Calculated properties

PBEsol on r2SCAN+rVV10 geometries gives a free-standing (001) film of 6 cation layers cut from tetragonal (P42/nmc) HfO2 (indexed on a 3.6 × 3.6 × 5.2 Å cell, with 2 × (O added as a peroxide) on each face per 25 Å² cell) (remark: not checked against measurements; it may have no barrier to the lower form; only metastable) a surface energy (mean of both faces, relative to the crystal and free O2 at 0 K) of 1.7 J/m2, an energy relative to the bulk monoclinic (P21/c) phase and free O2 at 0 K of 591.4 meV per cation, an energy change from the bare film (per O added as a peroxide, taking up O2, negative if favorable) of 0.224 eV and a magnitude of the difference between its faces' vacuum levels of 1.42 eV. PBEsol on r2SCAN+rVV10 geometries predicts that a free-standing (101) film of 8 cation layers cut from polar orthorhombic (Pca21) Hf0.5Zr0.5O2 (polar axis c, Hf and Zr in alternate planes, with 1 × (NH2⁻ added on the positive face and H⁺ added on the negative face) per 37 Å² cell) (remark: not checked against measurements) has a surface energy (mean of both faces, relative to the crystal and free NH3 at 0 K) of 1.3 J/m2, an energy relative to the bulk monoclinic (P21/c) phase and free NH3 at 0 K of 435.3 meV per cation, an energy of the crystal that it was cut from relative to the bulk monoclinic (P21/c) phase of 55.2 meV per cation and an energy change from the bare film (per pair of charges put on the faces, taking up NH3, negative if favorable) of -2.333 eV.